Simulation summary

Crystal, Case, Theory, Remark, net Cu deposition per ALD cycle at 300 °C [atoms/nm²]
"thermal ALD of Cu on Cu(111) from Cu(P(CH3)3)Cp, then chd", "doses: 10 Pa for 2 s then 100 Pa for 10 s, with 5 s purges, chd: 1,3-cyclohexadiene", a mean-field microkinetic model on optB88-vdW//rev-vdW-DF2 (worse than guessing on published processes), "this model missed its lab check; the precursor already loosens a ligand as it lands; the model has no sink for the precursor's carbon, so any that stays limits growth; no growth of Cu, with solid C favoured; that may be false, as this functional puts deposition too far uphill", 0.00